DFT results

| Compound | Symmetry | System | Method | Total spin magnetic moment of the cell [μ_B] | Maximum local spin moment [μ_B] |
|---|---|---|---|---|---|
| CsHF | #12 | O replacing F, 1 of 8 replaced | PBEsol+D3 | 1 | 0.161 |